compound	theory	remark	log₁₀(doping limit/cm⁻³)
CuAlO2:Mg,Ag ([Mg] = 10^15.7 cm⁻³, [Ag] = 10^16 cm⁻³) grown at 688 °C (anion share 0.2, Cu share 0.9)	VASP (PBEsol with hybrid band edges)	in holes, at the solubility limit	16.21